{"compound": "SnGeSSe3", "space_group": "Cm", "system": "sheet, 2 layers", "method": "r²SCAN+D3(BJ)", "remark": "doubtful", "conduction band minimum below the vacuum level [eV]": 5.51}
{"compound": "chalcopyrite BCuSe2(110)", "system": "3.7 Å slab", "method": "DFT (PBEsol)", "conduction band minimum below the vacuum level [eV]": 3.79}